First-principles data

## gas-phase ion-pair formation e⁻ + Ni(NMe2) → Ni⁻ + NMe2⁺ (rearranged) + e⁻
B2GP-PLYP-D3(BJ)//ωB97X-D3(BJ) results
remark: not checked against measurements; the double hybrid and the other functionals disagree; spin-contaminated; an electronic state is unsure
thermochemical threshold energy at 0 K: 6.06 eV